formula, space group, functional, remark, result, experimental value
HfTiSe4, P21, HSE06, doubtful: it includes the strain energy of another functional's geometry, enthalpy of mixing ΔH_mix from the P21/c end members HfSe2 and TiSe2 13.34 meV per atom, -
monoclinic CaGe4O9, "C2, #5", PBEsol, -, compression modulus 119 GPa, -
rhombohedral Be3Zn2S5, "R3m, #160", PBEsol, -, static relative permittivity 8.1, -
Ba8Si3GeO16, Pm, r2SCAN+rVV10, -, enthalpy of mixing ΔH_mix from the Pnma end members Ba2SiO4 and Ba2GeO4 1.881 meV per atom, -
Au2CdI4, P-42m, PBEsol, -, hole eff. mass (directional harmonic avg.) 0.377 m0; shear modulus (VRH average) 6.23 GPa; aggregate Young's modulus Y (VRH) 16.74 GPa; c11 23.91 GPa; c12 15.17 GPa, -
trigonal TiVBr6, "P-31m, #162", r2SCAN+D3(BJ), -, ω_max(Γ) of the simulation cell 310.6 1/cm; max. atomic spin moment m_s 2.341 μB, -
tetragonal Sc2ZrN3, "I4/mmm, #139", r2SCAN+rVV10, -, DOS within ~0.2 eV of E_F 0.174 states/eV per atom, -
B1-MoN, "Fm-3m, #225", HSE03, -, calculated VBM–CBM gap 0.00 eV, "band gap 0 eV (B1, a metal, no gap)"